Calculated properties

When MgAgZn2 in Fm-3m, No. 225 (at 12 gigapascals) is calculated with PW91, the density of states within about 0.2 eV of the Fermi energy is 0.205 states/eV per atom and the mean Fermi speed is 13.09 10⁵ m/s.

When ZrHfN2 in P4/mmm, No. 123 is calculated with DFT (PBEsol), the density of states within about 0.2 eV of the Fermi energy is 0.300 states/eV per atom, the mean Fermi speed is 10.43 10⁵ m/s, the polycrystalline shear modulus in the Voigt-Reuss-Hill approximation is 167.2 GPa, the modulus of elasticity (Hill average) is 417.8 GPa, the elastic stiffness constant C11 is 496.7 GPa and the elastic stiffness constant C12 is 234.8 GPa.

We ran PBE+SOC on SnGe in R-3m, No. 166 (+0.75% uniaxial strain parallel to [11-20]) and found that its density of states within about 0.2 eV of the Fermi energy is 0.044 states/eV per atom.

When Nb2CGe in P63/mmc (on the lattice of Nb2CIn) is calculated with r2SCAN+SOC, the density of states within about 0.2 eV of the Fermi energy is 0.508 states/eV per atom.

We ran AM05 on hcp ruthenium (at 7.5 gigapascals) and found that its density of states within about 0.2 eV of the Fermi energy is 0.768 states/eV per atom and its mean Fermi speed is 6.763 10⁵ m/s.

When C3Si5 in Pmm2, No. 25 is calculated with RPBE, the density of states within about 0.2 eV of the Fermi energy is 0.234 states/eV per atom.

We ran DFT (PBEsol) on Ti2HfMoC4 in P2/m (+3.6% uniaxial strain along [001]) and found that its density of states within about 0.2 eV of the Fermi energy is 0.400 states/eV per atom.

When BiP6 in C2/m, No. 12 is calculated with DFT-LDA, the density of states within about 0.2 eV of the Fermi energy is 0.404 states/eV per atom.

When an ultrathin sheet of SnMoS4 is calculated with r2SCAN meta-GGA, the density of states within about 0.2 eV of the Fermi energy is 0.342 states/eV per atom.

We ran DFT (PBEsol) on AuHgH3 in Pm-3m and found that its density of states within about 0.2 eV of the Fermi energy is 0.389 states/eV per atom, its elastic stiffness constant C11 is 101.9 GPa, its elastic stiffness constant C12 is 87.31 GPa and its elastic stiffness constant C44 is -26.80 GPa.

We ran DFT (PBEsol) on Ni2Cu3Al5 in P4/mmm, No. 123 (+4.5% shear deformation between [001] and [100]) and found that its density of states within about 0.2 eV of the Fermi energy is 0.231 states/eV per atom.

We ran LAK on Pd4GeSi3 in Pm (-1% biaxial strain in the (010) plane) and found that its density of states within about 0.2 eV of the Fermi energy is 0.224 states/eV per atom.